Simulation summary

RuCo2PdSi8 [R3m] / DFT-PBE / ΔHf -0.35 eV atom⁻¹
CsCl-type RuSi [Pm-3m], at 3 GPa / PET-MAD-S 1.6 (machine-learned potential) / average volume per atom 12.2 Å³/atom